First-principles data

Ta (Im-3m, no. 229), F_i diffusion; r2SCAN+rVV10 on rescaled r2SCAN geometries (remark: not checked against measurements); migration barrier for diffusion in three dimensions (without zero-point energy) 0.51 eV; migration barrier for diffusion in three dimensions (with zero-point energy from r2SCAN) 0.51 eV
Mo (Im-3m, no. 229), P_i diffusion; DFT (r2SCAN) (remark: not checked against measurements; the barrier differs much at the rougher settings that chose the path); migration barrier for diffusion in three dimensions (without zero-point energy) 0.34 eV; migration barrier for diffusion in three dimensions (with zero-point energy) 0.31 eV
Si2Ti (Fddd, no. 70), B_i diffusion; PBEsol on rescaled r2SCAN geometries (remark: not checked against measurements); migration barrier for diffusion in three dimensions (without zero-point energy) 1.98 eV; migration barrier for diffusion in three dimensions (with zero-point energy from r2SCAN) 1.95 eV
OsAl (Pm-3m), F migration by the interstitial mechanism; PBEsol on rescaled r2SCAN geometries (remark: not checked against measurements); migration barrier for diffusion in three dimensions (without zero-point energy) 0.37 eV; migration barrier for diffusion in three dimensions (with zero-point energy from r2SCAN) 0.36 eV
NTi (Fm-3m, no. 225), Ar_i diffusion, resting state: Ar_N + kicked-out N; PBEsol on rescaled r2SCAN geometries (remark: not checked against measurements; the small cell strains the interstitial, raising its energy; the small cell strains the saddle, raising its energy); migration barrier for diffusion in three dimensions (without zero-point energy) 1.77 eV; migration barrier for diffusion in three dimensions (with zero-point energy from r2SCAN) 1.77 eV
SiTi (Pnma, no. 62), N_i diffusion; DFT (r2SCAN) (remark: not checked against measurements); migration barrier for diffusion in three dimensions (without zero-point energy) 1.48 eV; migration barrier for diffusion in three dimensions (with zero-point energy) 1.47 eV
Mo3Si (Pm-3n), F migration by the interstitial mechanism; RPBE on rescaled r2SCAN geometries (remark: not checked against measurements); migration barrier for diffusion in three dimensions (without zero-point energy) 0.25 eV; migration barrier for diffusion in three dimensions (with zero-point energy from r2SCAN) 0.23 eV
Al2Cu (I4/mcm, no. 140), O_i diffusion; DFT (r2SCAN) (remark: not checked against measurements); migration barrier for diffusion in three dimensions (without zero-point energy) 2.08 eV; migration barrier for diffusion in three dimensions (with zero-point energy) 2.06 eV